We ran r²SCAN+rVV10 on an isolated slab with 5 metal-atom layers built from bulk Fm-3m ZrO2 in the (111) orientation (NH substituted for O on both faces, 2 per face per 45 Å² cell) (remark: not checked against measurements; the film left that phase as it relaxed, and what it became depends on the search) and found that its average Bader charge on the cations of cation plane 1, counting inwards from the surface (mean of the two sides) is 2.63 e, its average Bader charge on the cations of cation plane 2, counting inwards from the surface (mean of the two sides) is 2.70 e and its average Bader charge on the cations of cation plane 3, counting inwards from the surface (mean of the two sides) is 2.69 e.
We ran r²SCAN+rVV10 on an unsupported AlN(110) film (NaCl structure, Fm-3m, 10 cation layers) (2×2 in-plane cell, uptake of 5 H2O per face per 46 Å²) (remark: not checked against measurements) and found that its average Bader charge on the cations of cation plane 1, counting inwards from the surface (mean of the two sides) is 2.49 e, its average Bader charge on the cations of cation plane 2, counting inwards from the surface (mean of the two sides) is 2.48 e, its average Bader charge on the cations of cation plane 3, counting inwards from the surface (mean of the two sides) is 2.47 e, its average Bader charge on the cations of cation plane 4, counting inwards from the surface (mean of the two sides) is 2.47 e and its average Bader charge on the cations of cation plane 5, counting inwards from the surface (mean of the two sides) is 2.47 e.